First-principles data

formula; space group; case; theory; remark; result
monoclinic HfO2; P21/c, monoclinic; nickel incorporated on the hafnium sublattice, total magnetic moment 1 μB for q = +1 and 2 μB for q = 0; HSE06; "the same atoms are lower as another defect; the spin is unsure"; "mass-weighted displacement ΔQ between the charge states (+1/0) 2.18 amu^½ Å; largest displacement of an atom between the charge states (+1/0) 0.25 Å"
4H-SiC; -; niobium incorporated on the silicon sublattice, at the k site of Si, total magnetic moment 1 μ_B for q = 0 and 2 μ_B for q = -1; HISS; -; "mass-weighted displacement ΔQ between the charge states (0/-1) 1.29 amu^½ Å; largest displacement of an atom between the charge states (0/-1) 0.11 Å"
α-quartz SiO2; -; iron incorporated on the silicon sublattice, total magnetic moment 5 μB for q = -1 and 4 μB for q = -2; HISS; -; "mass-weighted displacement ΔQ between the charge states (-1/-2) 2.29 amu^½ Å; largest displacement of an atom between the charge states (-1/-2) 0.20 Å"
beta-Si3N4; -; nitrogen-on-silicon antisite defect, total spin moment of 0 μB in the -3 charge state and 1 μB in the -4 charge state, with a metastable structure in the -3 charge state; HISS; "one charge is never the lowest (negative U); the same atoms are lower as another defect; an unsure charge correction"; "mass-weighted displacement ΔQ between the charge states (-3/-4) 4.09 amu^½ Å; largest displacement of an atom between the charge states (-3/-4) 0.70 Å"